DFT results

[r²SCAN+SOC] HfMoZrCN₂ in No. 63 (remark: doubtful: the cell and its end members may not have kept one structure): E_mix (ref. Hf₂ZrCN₂ and Mo₂ZrCN₂, both I4/mmm) = -8.765 meV/atom
[PBEsol] Hf₃MoZr₂C₂N₄ in No. 38 (remark: doubtful: the cell and its end members may not have kept one structure): E_mix (ref. Hf₂ZrCN₂ and Mo₂ZrCN₂, both I4/mmm) = -2.400 meV/atom